We ran r2SCAN+U on monoclinic U2O5(OH) (space group C2/m) and found that its net magnetic moment is 0.00 μB/atom.
We ran r2SCAN+U on KAgNiF6 (space group F-43m) and found that its largest atomic moment is 1.47 μB and its magnetisation is 0.00 T.
When tetragonal CsAu2As (space group I4_1/amd) is calculated with r²SCAN, the net magnetic moment is 0.00 μB/atom.
We ran r²SCAN on cubic Mg4Pt3H6 (space group Im-3m) and found that its calculated band gap is 0.00 eV.
When trigonal HgTlSi5As3 (space group P3m1) is calculated with r2SCAN+rVV10, the formation energy is 0.02 eV/atom.
We ran G0W0@r2SCAN (with r2SCAN's spin-orbit coupling added) on monoclinic Li8Bi2PdO10 (space group C2/m) and found that its calculated least direct gap by G0W0 with spin-orbit coupling is 2.81 eV and its calculated excess of the least direct gap over the band gap by G0W0 with spin-orbit coupling is 0.07 eV.
When tetragonal Zr6Rh2Au (space group I4/mcm) is calculated with r²SCAN, the volume is 20.2 Å³/atom.
When BaSi2O5 (Pnma) is measured, the formation enthalpy is -585.5 kcal/mol, or -3.174 eV/atom (298 K). We ran HSE on BaSi2O5 (space group Pnma) and found that its formation energy is -3.05 eV/atom.
We ran r2SCAN+U on cubic FePO4 (space group I-43d) and found that its calculated band gap is 3.17 eV.
When triclinic PaUO4Cl2 (space group P-1) is calculated with r2SCAN+rVV10, the shear modulus is 34 GPa and the Young's modulus is 84 GPa.
We ran r²SCAN on rhombohedral Y2Cu9Al8 (space group R-3m) and found that its volume is 14.7 Å³/atom.
When tetragonal Li3VS4 (space group I-42m) is calculated with r²SCAN (remark: the crystal is unstable), the energy given off on taking up O2 is 5.24 eV per molecule.